At the HSE06 level, Cu3Ga3Se2Te4 (C2) shows a unit-cell edge length a of 35.58 Å, a cell length b of 5.948 Å, a lattice constant c of 5.919 Å and a β (conventional cell) of 99.22 degrees.
At the HSE06 level, Sr2GeF8 (C2/m) shows a unit-cell edge length a of 9.904 Å, a cell length b of 7.529 Å, a lattice constant c of 4.699 Å, a mass per unit volume of 4.020 g/cm^3, a nearest-neighbor distance averaged over all atoms of 2.016 Å and a mean separation ⟨d⟩ between germanium and its 6 closest neighbors of 1.808 Å.
Measurements on UPdIn (P-62m) find a = 7.421 Å (Fe2P type). At the PBEsol level, UPdIn (P-62m) shows a unit-cell edge length a of 7.163 Å, a lattice constant c of 4.223 Å, a mass per unit volume of 12.19 g/cm^3, a nearest-neighbor distance averaged over all atoms of 2.835 Å and a mean separation ⟨d⟩ between palladium and its 9 closest neighbors of 2.896 Å.
According to r²SCAN, zirconium at the nickel position (8-fold site) in Ti3Ni4 (R-3) (with 12.5% zirconium) has a unit-cell edge length a of 11.39 Å, a lattice constant c of 5.101 Å, an average nearest-neighbor distance at the 8-coordinate dopant site of 2.661 Å and a ΔV/V (per-atom volumes) of 6.136 %.
According to r²SCAN, Ni7Ge (Fm-3m) has a unit-cell edge length a of 7.022 Å.
According to r²SCAN, tin at the titanium position (site 2 of 2) in Ti4MnSe8 (R-3m) (1-in-16 replacement) has a unit-cell edge length a of 7.245 Å, a lattice constant c of 19.18 Å, an average nearest-neighbor distance at the 6-coordinate dopant site of 2.703 Å and a ΔV/V (per-atom volumes) of 1.722 %.
At the r²SCAN level, cadmium at the indium position in Mg6RhIn2 (P31m) (1-in-12 replacement) shows a unit-cell edge length a of 8.132 Å, a lattice constant c of 3.244 Å, an average nearest-neighbor distance at the 11-coordinate dopant site of 3.088 Å and a ΔV/V (per-atom volumes) of -0.273 %.
According to PBEsol, TaMn2Co3 (Cmmm) has a unit-cell edge length a of 4.121 Å, a cell length b of 12.34 Å, a lattice constant c of 5.768 Å, a mass per unit volume of 10.59 g/cm^3, a nearest-neighbor distance averaged over all atoms of 2.487 Å and a minimum interatomic distance of 2.480 Å.